Calculated properties

Formula & Space group & Case & Theory & Remark & Result \\
\hline
Sr6Ga5N & R-3c & neutral V_Sr defect, 24-atom simulation cell, with respect to the elemental phases & BEEF-vdW & doubtful: it includes the strain energy of another functional's geometry & E_form 1.45 eV \\
3R-ScCuO2(11-20) surface & - & 4.8 Å thin film & DFT (PBEsol) & - & electron affinity 1.99 eV \\
InN & - & Se_In defect, 1 in every 24 substituted & SevenNet-l3i5 (machine-learned potential) & - & substitutional energy 3.33 eV \\
Ta5Nb2Ni6(10-11) surface & R-3m & 8.3 Å thin film & DFT (PBEsol) & - & density of states N(E) averaged over approximately E_F ± 0.2 eV 1.095 states/eV per atom \\
Hf2Ni9Sn & P4/mmm & neutral Ni vacancy (site 1 of 4), 48-atom cell & r²SCAN+rVV10 & - & density of states N(E) averaged over approximately E_F ± 0.4 eV 0.363 states/eV per atom \\
La2Ag3Cu2 & C2/m & Pb_Ag defect (11-fold site), 1 in every 12 substituted & DFT (r2SCAN) & - & substitutional energy -0.30 eV \\
Na2CrO4 & I-42m & (100) surface, 8.3 Å film & PET-OMat-S (machine-learned potential) & - & surface energy γ 0.28 J m⁻² \\
KLi2AsBr6(11-20) surface & R-3 & 10.0 Å thin film & DFT (r2SCAN) & - & electron affinity 4.11 eV \\
wolframite-type ScTaO4 & P2/c & Pt_Sc defect, 12.5% Pt substitution & DFT (r2SCAN) & - & theoretical energy separation between the highest filled and lowest empty states 0.875 eV \\
NaBeP & P4/nmm & (100) surface, 7.5 Å film & r²SCAN+D4 & - & electron affinity 2.11 eV \\
Sr2TlSbO6 & R-3 & Al_Tl defect, 1 in every 4 substituted & DFT (r2SCAN) & - & substitutional energy -5.97 eV \\
V12CuGe3 & Pmmm & neutral V vacancy (site 3 of 5), 32-atom cell, from the pure elements & GAM & doubtful: it includes the strain energy of another functional's geometry & E_form 3.17 eV \\
NdTe & - & (001)-oriented slab, thickness ~10 Å, Y replacing the outermost Nd atoms & PBEsol+SOC & - & density of states N(E) averaged over approximately E_F ± 0.2 eV 1.617 states/eV per atom; maximum site-projected spin moment 3.217 μB; maximum absolute local orbital moment 2.592 μB \\
ZrSnS3Se & C2/m & neutral S_Sn defect (next to 6 S), 24-atom simulation cell, with respect to the elemental phases & DFT (r2SCAN) & - & E_form 2.96 eV \\
Fe2Si(110) surface & P4/mmm & 7.8 Å thin film & DFT (PBEsol) & - & surface energy γ 2.32 J m⁻² \\
Sr2CoB2O6 & C2/m & La_Sr defect, 1 in every 6 substituted & DFT (PBEsol) & not the ground state & net spin magnetic moment per cell 8 μB; maximum site-projected spin moment 2.354 μB \\